DFT results

Crystal  Symmetry  Case  observed  Theory  Remark  Result
Cd3HgCl5Br3  Cm  sheet, 1 layer  -  PBE+D3(BJ)  -  mean distance to the nearest neighbour 2.700 Å; height between the outermost atoms 3.256 Å; lattice constant a 3.925 Å; lattice constant b 13.56 Å
(10-11)-oriented trigonal gadolinium oxyselenide surface  P-3m1, trigonal  12.0 Å thick  -  r²SCAN  -  largest spin moment on one atom 6.858 μB
Mo  Im-3m  (110) surface, 15.7 Å film  -  WC  -  density of states within about 0.2 eV of the Fermi level 0.791 states/eV per atom
triclinic Cd8 S3 Se5 Te4 Zn4  P1, triclinic  -  -  PBE+D3  doubtful: it includes the strain energy of another functional's geometry  formation energy -0.6 eV per atom
defect chalcopyrite mercury gallium selenide  I-4, tetragonal  -  a = 5.715, c = 10.78 Å (defect chalcopyrite, 298 K)  PBEsol  -  lattice constant a 5.728 Å; lattice constant c 10.81 Å
YScTa2O8  P2  neutral O vacancy (next to 1 Ta), 24-atom cell  -  PBE  -  largest shift of a host atom 0.095 Å
Al4GeO8  C2/m  -  -  HSE06@PBE  -  calculated smallest direct gap 5.967 eV
monoclinic Pt2 S7 Se1 Sn2  Cm, monoclinic  -  -  PET-OMat-S+D3(BJ) (machine-learned potential)  -  shear modulus (Hill average) 22.38 GPa; Young's modulus (Hill average) 56.02 GPa; Poisson's ratio (Hill average) 0.252
monoclinic S1 Se3 Sn2  Pm, monoclinic  atomically thin sheet, number of layers: 3  -  r2SCAN+D3(BJ)  doubtful  ionization energy 6.4 eV
monoclinic O6 Si2 Sn1  C2, monoclinic  -  -  PBEsol  -  calculated band gap 3.3 eV
C15 ZrV2  Fd-3m  neutral Zr-on-V antisite, 24-atom cell  -  PBEsol  -  density of states within about 0.4 eV of the Fermi level 1.597 states/eV per atom
orthorhombic In1 N3 Sc1 Y1  Pmmm, orthorhombic  -  -  PBEsol  -  bulk modulus 183 GPa
rhombohedral As1 Se3 Sn1  R-3, rhombohedral  atomically thin sheet, 1-layer-thick film  -  rev-vdW-DF2  -  formation energy -0.1 eV per atom
cubic indium germanate  -  O_i^0 center, vs. pure elements, 44 atoms/cell  -  PBE  -  formation energy 2.1 eV
zincblende indium(III) phosphide  F-43m, cubic  -  bulk modulus = 72.5 GPa  PBEsol  -  bulk modulus 66 GPa
trigonal Mo1 S2 Se2 Ta1  P3m1, trigonal  V_Mo^0 center, 24-atom supercell  -  PBE+D3(BJ)  -  density of states within about 0.4 eV of the Fermi level 0.650 states/eV per atom
monoclinic S1 Se2 Sn2 Te1  P2/m, monoclinic  atomically thin sheet, 1-layer-thick film  -  HSE06  doubtful  work function 5.2 eV
(100)-oriented orthorhombic Ag2 Ge1 S3 surface  Cmc21, orthorhombic  11.7 Å thick  -  PBEsol  -  ionization energy 5.6 eV
trigonal Al1 In1 P2  P3m1, trigonal  V_In^0 center (site 1 of 2), vs. pure elements, 32 atoms/cell  -  PBE  doubtful  formation energy 3.6 eV
GaScPN  I-4m2  -  -  PBE  -  calculated band gap 0.0 eV
trigonal Ge1 S1 Se1  P3m1, trigonal  -  -  PBE+D3  doubtful: it includes the strain energy of another functional's geometry  formation energy -0.2 eV per atom
MgZnSe2  P3m1  (11-20) surface, 8.3 Å film  -  HSE06+D4  -  electron affinity 3.4 eV
Na6O2BrCl  Fm-3m  -  -  PBEsol  -  calculated band gap 2.0 eV
orthorhombic As1 Ga1 In2 Sb2  Imm2, orthorhombic  -  -  r²SCAN  -  formation energy 0.0 eV per atom